Simulation summary

Calculations on a neutral In vacancy defect (VIn) in InN (36-atom cell, In-rich growth conditions) with MACE-MPA-0 (machine-learned potential) yield a formation enthalpy of 4.4 eV.